We ran HSE on TlSeO3F in No. 11 and found that its energy of formation is -1.0 eV per atom. When VNbSe5 in No. 5 is calculated with PBEsol+DMFT, the largest lasting moment of a d shell in the paramagnet is 0.476 μB, the largest instantaneous moment of a d shell is 1.928 μB and the mass enhancement of the quasiparticles is 1.318. When CdBa2TeO6 in No. 225 is calculated with HSE, the energy of formation is -2.0 eV per atom. When Sn2ZrS6 in No. 12 is calculated with HISS, the calculated band gap is 1.5 eV. When GaRh4Mg2Si in No. 123 is calculated with HSE, the density of states within about 0.2 eV of the Fermi level is 0.142 states/eV per atom. We ran HSE on Al4In3P4As3 in No. 160 and found that its calculated band gap is 1.6 eV. We ran rSCAN on Hf3ZrCN3 in No. 38 and found that its calculated band gap is 0.0 eV. We ran rev-vdW-DF2 on Ta3W in No. 65 and found that its volume is 17 Å³ per atom. We ran vdW-DF3-opt1 on Ti2TaNbC4 in Pmm2 and found that its volume is 11 Å³ per atom. We ran GGA-PBEsol on AlTi2 in No. 189 and found that its energy of formation is -0.3 eV per atom. We ran OFR2 on CrNb2 in No. 140 and found that its volume is 16 Å³ per atom. When MgHg3Se4 in No. 160 is calculated with GGA-PBEsol, the shear modulus (Hill average) is 14.14 GPa, the Young's modulus (Hill average) is 38.76 GPa, the elastic constant C11 is 75.52 GPa, the elastic constant C12 is 41.77 GPa, the elastic constant C13 is 35.15 GPa and the elastic constant C33 is 75.36 GPa. When HgCdSe2 in No. 8 ((001) plane strained biaxially by -1.5%) is calculated with GGA-PBEsol, the energy relative to the unstrained cell is 2.329 meV/atom and the mean in-plane stress, positive in tension is -0.888 GPa. We ran HSE06+BSE on CaB2GeO6 in No. 148 and found that its binding energy of the lowest direct exciton is 0.949 eV, its energy of the lowest bright exciton is 6.083 eV and its refractive index at 589 nm with excitons is 1.829. When La4ZnIn in P4/mmm is calculated with PET-MAD-S 1.6 (machine-learned potential), the volume is 31 Å³ per atom. We ran r²SCAN on Ru2CrSi in No. 166 and found that its energy of formation is -0.5 eV per atom.